Calculated properties

## SrLaRu2Si2 [P4mm], neutral La vacancy, 24-atom cell, from the pure elements
HSE06 hybrid DFT results
remark: doubtful: it includes the strain energy of another functional's geometry
formation energy: 2.8 eV

## IrRh [R-3m], neutral C interstitial defect, 32-atom cell, Rh-rich growth conditions
mBEEF results
remark: doubtful: it includes the strain energy of another functional's geometry
formation energy: 1.7 eV

## Pt2NiAgCu8 [P2/m], neutral Ni on the Pt site, vs. pure elements, 24 atoms/cell
PET-OMat-S (machine-learned potential) results
formation energy: 0.7 eV

## BiSbSe3 [Pmn21], neutral Se monovacancy (site 3 of 6), vs. pure elements, 40 atoms/cell
rVV10 results
formation energy: 1.5 eV

## PbCd5S3Se3 [Cm], neutral Cd monovacancy (site 3 of 5), vs. pure elements, 36 atoms/cell
HSE06 hybrid DFT results
formation energy: 3.3 eV

## V3Mo5N8 [P2/m], neutral V-on-Mo antisite (site 1 of 4), 32-atom cell, from the pure elements
r2SCAN+rVV10 results
formation energy: -1.7 eV

## Au8Cu3 [C2/m], neutral Cu monovacancy (next to 12 Au), 33-atom cell, Cu-rich growth conditions
vdW-DF3-opt1 results
remark: doubtful: it includes the strain energy of another functional's geometry
formation energy: 0.6 eV

## RhCoP [P4/nmm], neutral P on the Co site, vs. pure elements, 24 atoms/cell
PET-OMat-S (machine-learned potential) results
formation energy: 2.5 eV

## HfFe5 [F-43m], neutral Hf on the Fe site (16-fold site), 24-atom cell, Fe-rich growth conditions
r2SCAN+rVV10 results
remark: doubtful: it includes the strain energy of another functional's geometry
formation energy: 0.1 eV

## Zr6FeAl2 [P-62m], neutral Fe-on-Al antisite, 27-atom cell, from the pure elements
HSE06 hybrid DFT results
remark: doubtful: it includes the strain energy of another functional's geometry
formation energy: 2.9 eV

## Sr2Ag4In3Al [P-4m2], neutral Sr monovacancy, vs. pure elements, 30 atoms/cell
HSE06 hybrid DFT results
remark: doubtful: it includes the strain energy of another functional's geometry
formation energy: 2.8 eV

## wurtzite CdTe [P63mc], neutral Te monovacancy, 36-atom cell, Te-rich growth conditions
GGA-PBEsol results
remark: doubtful
formation energy: 2.6 eV